When the reaction O-H* + Ru(tmm)(CO)3 → O-Ru(CO)3(tmm·H)* (Ru(tmm)(CO)3 = tricarbonyl(trimethylenemethane)ruthenium) at a full inhibitor layer of acetic acid (bound by AcOH + OH* → C2H3O2* + H2O; 0.7 per nm²) on methylated amorphous SiO2 (a model of SiOCH), with 2.8 Si-CH3 and 1.4 OH per nm² (1.45 nm² cell, gas at 10 Pa) is calculated with transition-state theory on rev-vdW-DF2//r²SCAN+rVV10 (remark: not checked against measurements; one patch of a glass that a learned potential made; the product can fall back, so it assumes a further step that takes 1 s; the slab may have a lower form; with estimated vibrations), the log10 of the net rate per site in s⁻¹, ignoring competing reactions (150 °C) is -29.0, the log10 of the net rate per site in s⁻¹, ignoring competing reactions (250 °C) is -26.1 and the log10 of the net rate per site in s⁻¹, ignoring competing reactions (350 °C) is -24.2.